First-principles data

Q: What does r2SCAN+rVV10 give for Ba2 Cu2 Se5 Zr1 [C2/m, #12] (at 300 K)?
A: The median speed (heat carriers along the best direction) is 1.6 km/s and the median lifetime (heat carriers along the best direction) is 5.2 ps.

Task: estimate the r2SCAN+rVV10 result for Cs1 Cu1 S1 [Cmcm, #63] (at 300 K).
Answer: median speed (heat carriers along the worst direction) 1.0 km/s and median lifetime (heat carriers along the worst direction) 13 ps